{"formula": "Hg2SiO4", "sg": "Pnma", "xc": "DFT-HSE06", "computed Eg^dir [eV]": 1.90, "volumetric mass density [g/cm³]": 7.16, "formation energy with respect to competing phases [meV/atom]": 68}